DFT results

the transition state of the gas-phase ligand exchange Ir(CH2CHCH2)(CO)3 + AlH3 → IrH(CO)3 + AlH2(CH2CHCH2), singlet path / ωB97X-D3(BJ) / magnitude of the imaginary frequency: 116 cm-1 / total Hirshfeld charge on the first reactant's atoms: 0.25 e
non-crystalline InGaZnO4 formed by cooling at 3 kelvin per picosecond, O atom (bonded to 1 In and 3 Ga at 1.84 to 2.33 Å), defect-free, melt-quenched sample 8 / HSE06 on r2SCAN geometries (remark: such values missed their lab check; a learned potential made the glass) / quadrupole coupling C_Q of ¹⁷O: 3.62 MHz
adsorbate-free cubic-phase TaN(100) with structural distortion, C atom (bonded to H and 2 C, and to Ta of the surface) of intact adsorbed acetylacetone (enol), at a coverage of 0.65/nm² / r2SCAN on r2SCAN+rVV10 geometries (remark: the thin slab distorts; the surface is metastable, as it has a lower form; at best metastable, as a reacted form is lower) / Bader charge of C (ground state): -0.22 e / Bader charge of C (with the core hole, counting its charge): -1.27 e / adsorbate's gain of Bader electrons with the core hole (which overstates the charge transfer): 0.65
N2H4/Mo(110) / rev-vdW-DF2 (remark: this method missed its lab check) / adsorption energy (negative if bound): -1.73 eV / formation energy (against NH3(g) and H2(g)): 0.16 eV